Q: What does PBEsol give for tetragonal (P42/nmc) Hf0.5Zr0.5O2 with Ga on 6.25% of the cation sites and compensating vacancies on 1.56% of the O sites (clamped to the polar phase's (111) plane at 0% biaxial strain, in its own lowest orientation, one quasi-random Hf15Zr15Ga2O63 cell) (remark: not checked against measurements; the tetragonal cell is distorted, and is tetragonal only on average)?
A: The pseudocubic short-axis length is 5.051 Å, the intermediate-length cell edge in the pseudocubic setting is 5.061 Å and the longest pseudocubic axis is 5.178 Å.

Task: estimate the r²SCAN+rVV10 result for a neutral Sn atom on Si's site in (001)-oriented silicon strained −1.5% in plane, with its 2×1 surface capped by hydrogen (2.29 nm² cell).
Answer: Hirshfeld charge of the Sn atom (in the top atomic layer) 0.17 e, Hirshfeld charge of the Sn atom (in the second atomic layer) 0.09 e, Hirshfeld charge of the Sn atom (in the third atomic layer (between the dimer rows)) 0.09 e, Hirshfeld charge of the Sn atom (in the third atomic layer (under a dimer row)) 0.08 e, Hirshfeld charge of the Sn atom (in the fourth atomic layer (between the dimer rows)) 0.09 e and Hirshfeld charge of the Sn atom (in the fourth atomic layer (under a dimer row)) 0.08 e

Q: What does r²SCAN+rVV10 give for the reaction Hf-O + H2 → Hf-H + H-O of one molecule with one Hf-O bond in a-HfO2 (at one 2 Å bond picked as typical, with the attacked Hf bonded to 5 O, and the leaving O to 4 Hf at angles of 102°, 108° and 123° to the bond, with the molecule beside it, before it reacts) (remark: a learned potential made the glass; other bonds change too)?
A: The Hf–O distance (attacked atom to leaving atom) is 1.99 Å, the Hf(attacked)–H(attacking, from the molecule) distance is 2.77 Å, the distance d(H–H) between the molecule's attacking atom and the atom being transferred is 0.76 Å and the distance of the transferred hydrogen atom from the leaving oxygen atom is 2.32 Å.

Task: estimate the rev-vdW-DF2//r²SCAN+rVV10 result for the reaction SiHCl3(g) → SiCl3* + H* (dissociative adsorption; SiCl3 goes to the Si atom and H to the Ge atom) at the two atoms of one dimer (bare Si and bare Ge) on hydrogen-passivated (2×1) reconstruction of the silicon (001) surface, outside the reaction site (2.36 nm² cell) (remark: not checked against measurements).
Answer: binding energy before reaction (negative if bound) -0.39 eV and reaction energy relative to the separated reactants -1.94 eV